Cu4In3Sn3Sb2 (No. 160)
functional: DFT (PBEsol)
density of states within about 0.4 eV of the Fermi energy: 0.389 states/eV per atom

Co3Zn2B2 (No. 65), without spin polarization
functional: hybrid DFT (HSE06)
remark: doubtful: the average over energy may be far from the value at the Fermi level itself, and can even change the other way
density of states within about 0.4 eV of the Fermi energy: 0.321 states/eV per atom

Y2CrTeO8 (Cmmm)
functional: SOGGA11
density of states within about 0.4 eV of the Fermi energy: 0.230 states/eV per atom
spin polarization near E_F: 99.42 %
maximum atom-resolved spin moment: 1.998 Bohr magnetons

C4N5Te3 (No. 2)
functional: vdW-DF2
density of states within about 0.4 eV of the Fermi energy: 0.197 states/eV per atom

Nb4W2Si3Ge (No. 74)
functional: DFT (r2SCAN)
density of states within about 0.4 eV of the Fermi energy: 0.551 states/eV per atom
energy difference ΔE with respect to the Amm2 ordered configuration: 2.561 meV/atom

MgTl2HfTe4 (P42/mcm)
functional: vdW-DF2
density of states within about 0.4 eV of the Fermi energy: 0.427 states/eV per atom
energy difference ΔE with respect to the I-42m ordered configuration: 109.4 meV/atom

MgGe6 (No. 63)
functional: DFT (r2SCAN)
density of states within about 0.4 eV of the Fermi energy: 0.293 states/eV per atom

Pd3PtNi6 (Pm), Pm order with 18% unlike pairs
functional: HISS
density of states within about 0.4 eV of the Fermi energy: 0.280 states/eV per atom
spin polarization near E_F: -26.76 %
maximum atom-resolved spin moment: 1.370 Bohr magnetons

Re3Pt12Cu (No. 123), shear strain of +1.5% between the [001] and [100] directions
functional: DFT (r2SCAN)
density of states within about 0.4 eV of the Fermi energy: 1.103 states/eV per atom
strain energy per atom: 1.313 meV/atom
shear stress component: 1.890 GPa

Ti2TaMoC3 (P-1), +1% biaxial strain in the (010) plane
functional: r2SCAN+D3(BJ)+SOC
density of states within about 0.4 eV of the Fermi energy: 0.419 states/eV per atom

TaW3Se8 (No. 25), (010) plane strained biaxially by -1.6%
functional: r2SCAN+D3(BJ)
remark: doubtful: the average over energy may be far from the value at the Fermi level itself, and can even change the other way
density of states within about 0.4 eV of the Fermi energy: 0.263 states/eV per atom

La10Ag8ZnCu (I4/mmm)
functional: AM05
density of states within about 0.4 eV of the Fermi energy: 1.101 states/eV per atom

NbPdSi (No. 62), +2.4% (010) biaxial strain, out-of-plane dimension fixed
functional: DFT (PBEsol)
density of states within about 0.4 eV of the Fermi energy: 0.583 states/eV per atom
strain energy per atom: 22.82 meV/atom
mean in-plane stress σ_∥ (positive = tensile): 9.614 GPa

Nb4Co3Ni3Cu2 (Pm), -1.6% biaxial strain in the (001) plane
functional: DFT (PBEsol)
density of states within about 0.4 eV of the Fermi energy: 1.182 states/eV per atom
strain energy per atom: 8.599 meV/atom
mean in-plane stress σ_∥ (positive = tensile): -7.046 GPa

CoPd5 (No. 189), uud state
functional: DFT (r2SCAN)
density of states within about 0.4 eV of the Fermi energy: 1.166 states/eV per atom
spin polarization near E_F: -20.76 %
maximum atom-resolved spin moment: 2.467 Bohr magnetons
ΔE with respect to the parallel-spin start: 85.92 meV per Co atom

VFe5S8 (No. 6), (001) plane strained biaxially by -1.6%
functional: vdW-DF2
density of states within about 0.4 eV of the Fermi energy: 0.740 states/eV per atom

PdPt3Se8 (No. 148), (0001) plane strained biaxially by +2.4%
functional: optB88-vdW
density of states within about 0.4 eV of the Fermi energy: 0.645 states/eV per atom

In5GaN5As (No. 156)
functional: DFT (r2SCAN)
density of states within about 0.4 eV of the Fermi energy: 0.093 states/eV per atom

Sc3As2Se (No. 194), uniaxial strain ∥ [0001]: +1.5%
functional: DFT (r2SCAN)
density of states within about 0.4 eV of the Fermi energy: 0.325 states/eV per atom
strain energy per atom: 1.900 meV/atom
tension-positive uniaxial stress: 1.988 GPa

Ti3TaCo4Ge4 (No. 25)
functional: HISS
density of states within about 0.4 eV of the Fermi energy: 0.430 states/eV per atom

Ge5Si5C2 (Cm), +0.8% uniaxial strain along [010]
functional: BLYP
density of states within about 0.4 eV of the Fermi energy: 0.110 states/eV per atom

LaCoNb2O7Br (No. 123), (001) plane strained biaxially by +1.5%
functional: AM05
density of states within about 0.4 eV of the Fermi energy: 0.391 states/eV per atom
spin polarization near E_F: -76.21 %
maximum atom-resolved spin moment: 2.511 Bohr magnetons

Ti6Nb3FeRu2 (No. 65), uniaxial strain ∥ [100]: -4.5%
functional: DFT (PBEsol)
density of states within about 0.4 eV of the Fermi energy: 0.842 states/eV per atom
strain energy per atom: 11.12 meV/atom
tension-positive uniaxial stress: -4.889 GPa

WIr2Co (No. 139), uudd state
functional: DFT (LDA)
density of states within about 0.4 eV of the Fermi energy: 0.960 states/eV per atom
maximum atom-resolved spin moment: 0.897 Bohr magnetons
ΔE with respect to the parallel-spin start: 8.467 meV per Co atom